DFT results

When Sr at the Hf position paired with N at the O position (SrHf–NO) in HfZrO4 (space group Pc) (polar orthorhombic phase, Hf and Zr in alternate (001) planes, charge +1, on the O site with 2 Hf at 2.04 to 2.13 Å and 1 Zr at 2.17 Å) is calculated with r2SCAN (remark: such values missed their lab check, which had only other elements), the initial-state ΔBE(Zr 3d) vs. defect-free crystal (single atom at r = 2.7 Å from defect center) is -0.03 eV, the initial-state ΔBE(Hf 4f) vs. defect-free crystal (single atom at r = 3.0 Å from defect center) is 0.13 eV, the initial-state ΔBE(Hf 4f) vs. defect-free crystal (single atom at r = 3.4 Å from defect center) is 0.19 eV and the initial-state ΔBE(Hf 4f) vs. defect-free crystal (single atom at r = 3.8 Å from defect center) is 0.36 eV.